{"compound": "Ti3Pd2 (101) surface", "space_group": "No. 123", "system": "5.6 Å film", "method": "PBEsol", "remark": "doubtful", "near-Fermi-level density of states (DOS, window half-width ≈ 0.2 eV) [states/eV per atom]": 1.228}
{"compound": "B2 zirconium cobalt (110) surface", "space_group": "No. 221", "system": "13.3 Å film", "method": "MVS", "remark": "not the ground state", "near-Fermi-level density of states (DOS, window half-width ≈ 0.2 eV) [states/eV per atom]": 0.639, "near-EF spin polarization [%]": 34.16, "largest single-site spin moment (m_max) [μ_B]": 1.469}
{"compound": "LaRhGa", "space_group": "P63/mmc", "system": "(11-20) surface, 8.7 Å film", "method": "HSE06", "near-Fermi-level density of states (DOS, window half-width ≈ 0.2 eV) [states/eV per atom]": 0.567}
{"compound": "TaMoSi (100) surface", "space_group": "No. 62", "system": "6.8 Å film", "method": "PBEsol", "near-Fermi-level density of states (DOS, window half-width ≈ 0.2 eV) [states/eV per atom]": 0.688}
{"compound": "AgCu7", "space_group": "P4/mmm", "system": "(110) surface, 9.2 Å film", "method": "HSE03", "near-Fermi-level density of states (DOS, window half-width ≈ 0.2 eV) [states/eV per atom]": 0.228}
{"compound": "Ir3Zn2Ga (010) surface", "space_group": "No. 65", "system": "6.4 Å film", "method": "OFR2", "near-Fermi-level density of states (DOS, window half-width ≈ 0.2 eV) [states/eV per atom]": 0.742}
{"compound": "CrIr2Zn", "space_group": "No. 123", "method": "PBEsol+SOC", "near-Fermi-level density of states (DOS, window half-width ≈ 0.2 eV) [states/eV per atom]": 0.696}
{"compound": "Ti3Fe4Ga (110) surface", "space_group": "No. 123", "system": "4.1 Å film", "method": "PBEsol+SOC", "remark": "doubtful", "near-Fermi-level density of states (DOS, window half-width ≈ 0.2 eV) [states/eV per atom]": 1.182, "largest single-site spin moment (m_max) [μ_B]": 1.561, "maximum absolute local orbital moment [μ_B]": 0.053}
{"compound": "Zr3Te", "system": "(110) surface slab, about 10 Å thick, with S for the outermost Te", "method": "r2SCAN", "near-Fermi-level density of states (DOS, window half-width ≈ 0.2 eV) [states/eV per atom]": 1.137}
{"compound": "TiMo8 (010) surface", "space_group": "No. 12", "system": "8.8 Å film", "method": "r2SCAN", "near-Fermi-level density of states (DOS, window half-width ≈ 0.2 eV) [states/eV per atom]": 0.804}
{"compound": "MgYAuCu", "system": "(110) film, about 7 Å thick, with Li for the outermost Au", "method": "PBEsol", "remark": "doubtful", "near-Fermi-level density of states (DOS, window half-width ≈ 0.2 eV) [states/eV per atom]": 0.717}
{"compound": "LaRhIn (10-10) surface", "space_group": "No. 189", "system": "6.5 Å film", "method": "PBEsol", "near-Fermi-level density of states (DOS, window half-width ≈ 0.2 eV) [states/eV per atom]": 0.665}